thermal ALD of ZrSi$_{2}$ on Si-terminated ZrSi$_{2}$(021) (setting with c < a < b) by sequential exposure to ZrBr$_{4}$, SiH$_{4}$ and finally H$_{2}$, doses: 10 Pa for 2 s then 100 Pa for 10 s then 100 Pa for 10 s, with 5 s purges | a mean-field microkinetic model on optB88-vdW//rev-vdW-DF2 (worse than guessing on published processes) (remark: this model missed its lab check; some by-products' volatility is assumed; no growth of ZrSi2; that may be false, as this functional puts deposition too far uphill) | net growth per cycle (GPC) of Si at 100 °C: 0.00 atoms/nm² | net growth per cycle (GPC) of Zr at 100 °C: 0.00 atoms/nm² | net growth per cycle (GPC) of Si at 300 °C: 0.12 atoms/nm² | net growth per cycle (GPC) of Zr at 300 °C: 0.063 atoms/nm²
thermal ALD of TiSi2 on Si/Ti-terminated C54-TiSi2(131) (axes a < b < c) from TiI4, then SiH3Cl, doses: 10 Pa for 2 s then 100 Pa for 10 s, with 5 s purges | a mean-field microkinetic model on optB88-vdW//rev-vdW-DF2 (worse than guessing on published processes) (remark: this model missed its lab check; some by-products' volatility is assumed; saturation is unsure, as dense layers rebuild the surface; no growth of TiSi2; that may be false, as this functional puts deposition too far uphill) | net growth per cycle (GPC) of Si at 100 °C: 0.00 atoms/nm² | net growth per cycle (GPC) of Ti at 100 °C: 0.00 atoms/nm² | net growth per cycle (GPC) of Si at 200 °C: 0.0066 atoms/nm² | net growth per cycle (GPC) of Ti at 200 °C: 0.00 atoms/nm² | net growth per cycle (GPC) of Si at 300 °C: 0.025 atoms/nm² | net growth per cycle (GPC) of Ti at 300 °C: 0.013 atoms/nm²
RuSi thermal ALD (RuH$_{2}$(PF$_{3}$)$_{4}$/purge/SiH$_{3}$CH$_{3}$/purge) on RuSi(110) (CsCl-type, Ru/Si-terminated), doses: 10 Pa for 2 s then 100 Pa for 10 s, with 5 s purges | a mean-field microkinetic model on rev-vdW-DF2 (worse than guessing on published processes) (remark: this model missed its lab check; growth from the precursor alone may be false; saturation is unsure, as dense layers rebuild the surface; no growth of RuSi, with solid C favoured; that may be false, as this functional puts deposition too far uphill) | net growth per cycle (GPC) of Si at 100 °C: 0.012 atoms/nm²
thermal ALD of Ti5Si3 on Si/Ti-terminated Ti5Si3(0001) from Ti(CH3)2Cp2, then SiHCl3, then H2, doses: 10 Pa for 2 s then 100 Pa for 10 s then 100 Pa for 10 s, with 5 s purges | a mean-field microkinetic model on r2SCAN+rVV10//rev-vdW-DF2 (worse than guessing on published processes) (remark: this model missed its lab check; the model has no sink for the precursor's carbon, so any that stays limits growth; some by-products' volatility is assumed; saturation is unsure, as dense layers rebuild the surface; no growth of Ti5Si3, with solid TiCl3 favoured; that may be false, as this functional puts deposition too far uphill) | net growth per cycle (GPC) of Si at 100 °C: 0.00 atoms/nm² | net growth per cycle (GPC) of Ti at 100 °C: 0.00 atoms/nm²